{"compound": "Fe2Sb3", "space_group": "R-3c", "system": "+0.75% biaxial strain in the (0001) plane", "method": "DFT-PBEsol", "ΔE vs. the undeformed cell [meV atom⁻¹]": 0.985, "mean biaxial stress (tension positive) [GPa]": 1.149}
{"compound": "Ba2Al2O5", "space_group": "P4/mmm", "system": "at 10 GPa", "method": "DFT-PBEsol", "electron effective mass m* [m_e]": 0.61}